PBEsol gives tetragonal CeAu2Ga2 (#139) (remark: doubtful) a density of states within about 0.2 eV of the Fermi level of 1.772 states/eV per atom and a largest spin moment on one atom of 0.688 μB.

r2SCAN predicts that Cu7Cd (Fm-3m) (at 20 GPa) has a lattice constant a of 7.125 Å, a density of 10.23 g/cm³, a mean distance to the nearest neighbour of 2.519 Å, a shortest distance from Cu to its first shell of neighbours of 2.519 Å, a longest distance from Cu to its first shell of neighbours of 2.519 Å and a change in volume of -10.13 %.

HSE06 predicts that monoclinic SnGeSSe (#6) has a calculated band gap of 0.98 eV.

PET-OMat-S (machine-learned potential) predicts that rhombohedral Sc4Ag2MgAl (#166) (+2.25% uniaxial deformation along [11-20]) has a volume of 21.1 Å³/atom.